Computed values

We ran HSE06 hybrid DFT on missing O atom near the interface of amorphous HfO2 with amorphous SiO2, atomistic model 2 (1.2 Å into the amorphous SiO2 from interface 1, total charge 0, reaction: Si-Si + a free H atom → Si• + H-Si, or a bridge of H) (remark: one path at one site in one model; not checked against measurements) and found that its forward barrier is 0.12 eV, its reverse barrier is 0.67 eV and its reaction energy (final less initial state) is -0.55 eV.
We ran r2SCAN meta-GGA on a vacancy on the nitrogen sublattice in β-Si3N4 (N site, CN = 3 (Si), d_avg = 1.73 Å, M = 1 μB (q = +2), 0 μB (q = +1)) (remark: one charge is never the lowest (negative U); one charge would lose its carrier to a band; this method missed its lab check) and found that its transition level above valence band (+2/+1) is -0.49 eV and its transition level below conduction band (+2/+1) is 5.48 eV.
When an O atom (in MoO2; bonded to Mo) of the adsorbed product of the step MoO2Cl* → MoO2* + Cl* (earlier: MoO2Cl2 dissociates at its bond to Cl) on bare Ru(0001) surface (coverage 0.99 × 10¹⁴ cm⁻²) is calculated with r2SCAN ΔSCF on r2SCAN+rVV10 geometries (remark: not checked against measurements; the product may have lower forms), the core-level O 1s binding-energy shift (relative to O bonded to Mo in gaseous MoO2Cl2, after adding the adsorbate-free surface's work function) is -4.47 eV, the initial-state part of the O 1s shift (relative to O bonded to Mo in gaseous MoO2Cl2, after adding the adsorbate-free surface's work function) is -1.63 eV and the final-state (screening) part of the O 1s shift (relative to O bonded to Mo in gaseous MoO2Cl2, after adding the adsorbate-free surface's work function) is -2.84 eV.
When the reaction Si3H8(g) → Si2H5* + SiH3* (dissociative adsorption) at the two atoms of one dimer (bare Ge and bare Ge) on otherwise hydrogen-covered germanium (001)-(2×1) surface (2.56 nm² supercell) is calculated with rev-vdW-DF2//r2SCAN+rVV10 (remark: not checked against measurements), the adsorption energy before reaction (negative if bound) is -0.47 eV and the reaction energy (from the separated reactants to the product, at the best site found) is -1.87 eV.
When interstitial H (charge 0; as H on metal; nearest metals Zn at 2.0 Å, Ga at 2.3 Å, Ga at 2.5 Å, Zn at 2.6 Å and Zn at 2.7 Å) in amorphous InGaZnO4 is calculated with r2SCAN meta-GGA (remark: not checked against measurements; a learned potential made the glass; the structure isn't a minimum in HSE06; this form is never the stable one in HSE06), the standard deviation of the whole ESR pattern from In, Ga and H hyperfine splittings is 20.7 mT, the standard deviation of the whole ESR pattern from In, Ga and H hyperfine splittings (without the nucleus that adds most) is 4.3 mT and the participation ratio of the spin (as a share of a cell of about 170 atoms) is 0.027.
When Si-H cleavage by OH⁻(aq) in SiH2(SiH3)-H (cluster model for Si) (extra explicit waters: 3, etchant: 1 M, mechanism: associative) is calculated with LC-ωPBE-D3(BJ)/SMD//B3LYP-D4 (remark: this method missed its lab check; in ωB97M-V/SMD it lies below a neighboring minimum, so is no barrier from that side), the Gibbs energy of the third transition state relative to the separated reactants (H transfer, 25 °C) is 57.9 kJ/mol.
When hexagonal AlN (layered, basal planes fixed flat) with site occupancies of 2.08% Zn (cation) and 2.08% O (anion) (stress-free, Al47ZnN47O SQS supercell, one configuration) is calculated with DFT (PBEsol) (remark: not checked against measurements), the energy relative to the wurtzite phase is 187.4 meV per formula unit.
We ran transition-state theory on r2SCAN+rVV10 on the reaction [C6H13S]* + Hf(NMe2)4 → NMe2* + [C6H13S]Hf(NMe2)3 (Hf(NMe2)4 = tetrakis(dimethylamido)hafnium) at a full inhibitor layer of hexanethiol (bound by HexSH + OH* → C6H13S* + H2O; 4.2 per nm²), less one molecule per cell, on amorphous HfO2 film surface with an areal OH density of 6.7/nm² (lateral cell area 1.19 nm², under 10 Pa of gas) (remark: not checked against measurements; from a constrained structure, not a true saddle; one patch of a glass that a learned potential made; the constraint may raise the top; with estimated vibrations) and found that its Arrhenius activation energy of the reaction from the adsorbed state (250 °C) is 1.08 eV, its log10 of the prefactor of the reaction from the adsorbed state in s⁻¹ (250 °C) is 9.6, its log10 of the rate constant of the reaction from the adsorbed state in s⁻¹ (250 °C) is -0.8 and its log10 of the reaction probability per collision (250 °C) is -13.5.
We ran harmonic transition-state theory on rev-vdW-DF2 on the reaction Al(CH3)3F* + MoF4* → Al(CH3)2F* + Mo(CH3)F4* on Mo(110) (remark: this method missed its lab check on barriers) and found that its log10 of the forward rate constant in s⁻¹ (200 °C, per site at unit coverages) is 1.4, its log10 of the forward rate constant in s⁻¹ (300 °C, per site at unit coverages) is 3.3 and its log10 of the forward rate constant in s⁻¹ (400 °C, per site at unit coverages) is 4.7.
When the aqueous oxidation of the Ge-H bond of GeH2(GeH3)-H (a cluster model of germanium) by peracetic acid (3 further explicit waters, etchant at 1 mol/L, one-step oxidation) is calculated with ωB97M-V/SMD//B3LYP-D4 (remark: this method missed its lab check), the Gibbs energy of the reactant complex relative to the separated reactants (25 °C) is 22.4 kJ/mol and the Gibbs energy of the product complex relative to the separated reactants (25 °C) is -339.5 kJ/mol.
When [Al(H2O)6]³⁺(aq) + C6H5O⁻(aq) ⇌ [Al(C6H5O)(H2O)5]²⁺(aq) + H2O (ligand, in any protonation state: phenolate) is calculated with PBE0-D3(BJ)/SMD//B3LYP-D4 with 12 explicit outer waters (remark: the same calculation in ωB97M-V/SMD missed its lab check; the method's mean absolute error on like measurements is 2.2 log units), the log10 of the binding constant at 25 °C is 4.3.
We ran r2SCAN meta-GGA on antipolar o-ZrO2 (Pbca) with 3.12% Ba cation substitution compensated by 1.56% vacancies on the O sublattice (-1% biaxial strain relative to the polar phase's (111) plane, lowest-energy orientation for this phase, one Zr31BaO63 SQS cell) (remark: not checked against measurements) and found that its shortest edge of the pseudocubic cell is 5.042 Å, its middle edge of the pseudocubic cell is 5.117 Å and its longest edge of the pseudocubic cell is 5.277 Å.
When host O atom near the interface of a-HfO2 on a-In2O3 (6.5 Å into the amorphous In2O3 from interface 1, total charge +1, reaction: O-H → H on another O, sought towards the channel's middle) is calculated with r2SCAN + transition-state theory with a kT/h prefactor (remark: one path at one site in one model; may include a change elsewhere in the stack; the reactants have a lower arrangement; not checked against measurements), the log10 of the zero-point-corrected forward rate per second (at 125 °C) is 8.4 and the log10 of the zero-point-corrected forward rate per second (at 400 °C) is 10.5.
We ran scalar-relativistic ωB97M-V on the chlorine–iodine neutral-atom pair in isolation (lowest potential curve found, separated-atom asymptote set to zero) (remark: not checked against measurements) and found that its interaction energy (1.2 Å apart) is 75.67 eV, its interaction energy (1.3 Å apart) is 49.90 eV, its interaction energy (1.4 Å apart) is 32.01 eV, its interaction energy (1.5 Å apart) is 19.81 eV, its interaction energy (1.6 Å apart) is 11.62 eV and its interaction energy (1.8 Å apart) is 2.627 eV.
We ran TASK on an O vacancy near the interface of SiO2 on Si0.5Ge0.5(001) strained to Si (0.3 Å into the Si0.5Ge0.5 from interface 1) (remark: one site in one model; shallow levels aren't counted) and found that its stable charge across the gap of Si0.5Ge0.5 is 0.00 e.
We ran B2GP-PLYP-D3(BJ)//ωB97X-D3(BJ) on the gas-phase dissociative ionization e⁻ + SeH(SMe) → Se(SMe) + H⁺ + 2 e⁻ (remark: not checked against measurements) and found that its thermochemical threshold energy at 0 K is 16.24 eV.
When wurtzite GaN with Y on 8.33% of the cation sites (stress-free, one quasi-random Ga44Y4N48 cell) is calculated with DFT (PBEsol) (remark: the same calculation in r2SCAN+rVV10 missed its lab check), the optical permittivity perpendicular to c is 6.08 and the optical permittivity along c is 6.24.
We ran r2SCAN + T-matrix and Boltzmann transport on sodium at an interstitial site in β-SiC (defect charge +1, concentration 1e20 cm⁻³, carrier-phonon scattering not included) (remark: this method missed its lab check on dopants that give free carriers; the defect's scattering is probably a little low; may not be converged in the phonon mesh) and found that its lattice thermal conductivity at 300 K (with only the defect's force-constant change, as if it had no mass) is 313 W/(m K).
When CH3(ads) on Rh(211) (supercell area of 1.07 nm²) is calculated with optB88-vdW//rev-vdW-DF2, the mean adsorption energy per adsorbate (negative if bound) (0.9 per nm²) is -2.35 eV, the mean adsorption energy per adsorbate (negative if bound) (2.8 per nm²) is -2.34 eV, the mean adsorption energy per adsorbate (negative if bound) (5.6 per nm²) is -2.18 eV, the mean adsorption energy per adsorbate (negative if bound) (7.5 per nm²) is -2.11 eV, the mean adsorption energy per adsorbate (negative if bound) (8.4 per nm²) is -2.01 eV and the mean adsorption energy per adsorbate (negative if bound) (9.4 per nm²) is -1.93 eV.
When the gas-phase reaction SiH3OCH(CH3)2 → CH3C(CH3)O + SiH4 is calculated with r2SCAN-D4//PBE0-D3(BJ) (remark: not checked against measurements), the reaction enthalpy at 298 K is 128.3 kJ/mol.
We ran B3LYP-D4/C-PCM on the second intermediate in the aqueous cleavage of the Si-Si bond of SiH2(OH)-Si(SiH3)2GeH3 (a cluster model of SiGe) by HF (3 further explicit waters, etchant at 1 mol/L, associative path; at this point: with the bond broken and a new group on the center) and found that its Si-Si distance (bond to the leaving group) is 4.778 Å, its Si-F distance (new bond) is 1.629 Å and its angle between the new bond and the bond to the leaving group is 146 degrees.
We ran DFT-LDA on monolayer H-WSTe (Te–W–S, Te side down) stacked on monolayer MoSe2 in the AbA CbC configuration (sites labeled bottom to top, uppercase for anions and lowercase for cations, strained to the same lattice parameter) (remark: not checked against measurements) and found that its energy relative to AbA BaB stacking is 55.11 meV per unit cell, its interlayer spacing between the facing atomic planes is 3.483 Å, its electrostatic potential step (vacuum above minus below) is -1172.2 mV, its interlayer shear mode of rigid layers is 6.8 cm-1 and its interlayer breathing mode of rigid layers is 22.9 cm-1.
When subsurface O interstitial in Al(111) (2.0 O nm⁻², minimum-energy subsurface site no deeper than 2.15 Å) is calculated with rev-vdW-DF2, the vibrational frequency of O in the fixed host (lowest of three modes) is 401 cm⁻¹, the vibrational frequency of O in the fixed host (middle of three modes) is 408 cm⁻¹ and the vibrational frequency of O in the fixed host (highest of three modes) is 423 cm⁻¹.
When *Ti(NH2)Cl4 + *H → *Ti(NH2)Cl3 + *HCl on the mixed N/Ti-terminated TiN(100) surface is calculated with harmonic transition-state theory on r2SCAN+rVV10//rev-vdW-DF2 (remark: the same calculation in rev-vdW-DF2 missed its lab check on barriers; only an estimate, as no saddle converged; a reactant or product has no intact minimum), the log10 of the forward rate constant in s⁻¹ (200 °C, per site at unit coverages) is -6.3, the log10 of the forward rate constant in s⁻¹ (300 °C, per site at unit coverages) is -2.8 and the log10 of the forward rate constant in s⁻¹ (400 °C, per site at unit coverages) is -0.4.